Simulation summary

A Si dangling bond (backed by three Si, a centre of the Pb family) near the interface of SiO2 on Si(001) (model 2) (1.2 Å into the Si from interface 2, total charge 0, reaction: Si-H + NH3 → Si-NH2 + H2) was studied in HSE06 + transition-state theory with a kT/h prefactor (remark: one path at one site in one model; the bonds that change differ from those named; not checked against measurements), where its log10 kf (kf in s⁻¹, ZPE-corrected) at 125 °C equals -9.3 and its log10 kf (kf in s⁻¹, ZPE-corrected) at 400 °C equals 0.0.

model 2 of the a-HfO2/a-SiO2 interface with a nearby oxygen vacancy (5.3 Å into the amorphous SiO2 from interface 1, total charge 0, reaction: Si-Si + H2 → Si-H + H-Si) was studied in HSE06 + transition-state theory with a kT/h prefactor (remark: one path at one site in one model; not checked against measurements), where its log10 kf (kf in s⁻¹, ZPE-corrected) at 125 °C equals -10.8, its log10 kf (kf in s⁻¹, ZPE-corrected) at 400 °C equals -0.9, its log10 of the ZPE-corrected reverse rate constant in s⁻¹ at 125 °C equals -23.3 and its log10 of the ZPE-corrected reverse rate constant in s⁻¹ at 400 °C equals -8.3.

a near-interface O vacancy in the nitrided SiO2/4H-SiC system on the polar (0001) and (000-1) faces (5.6 Å into the amorphous SiO2 from interface 1, the Si face, (0001), of 4H-SiC against nitrided SiO2, total charge +1, reaction: Si-H-Si → Si-Si + H on a nearby anion) was studied in r2SCAN + transition-state theory with a kT/h prefactor (remark: one path at one site in one model; not checked against measurements), where its log10 kf (kf in s⁻¹, ZPE-corrected) at 125 °C equals -18.8, its log10 kf (kf in s⁻¹, ZPE-corrected) at 400 °C equals -5.6, its log10 of the ZPE-corrected reverse rate constant in s⁻¹ at 125 °C equals -10.8 and its log10 of the ZPE-corrected reverse rate constant in s⁻¹ at 400 °C equals -0.9.

V_O close to an interface of Si(001)/SiO2/La-doped HfO2 (0.3 Å into the amorphous SiO2 from interface 3, the second interface of SiO2 with HfO2, total charge 0, reaction: the O vacancy + H2 → 2 H on its cations) was studied in RPBE + transition-state theory with a kT/h prefactor (remark: one path at one site in one model; not checked against measurements), where its log10 kf (kf in s⁻¹, ZPE-corrected) at 125 °C equals 11.0, its log10 kf (kf in s⁻¹, ZPE-corrected) at 400 °C equals 12.0, its log10 of the ZPE-corrected reverse rate constant in s⁻¹ at 125 °C equals 0.1 and its log10 of the ZPE-corrected reverse rate constant in s⁻¹ at 400 °C equals 5.6.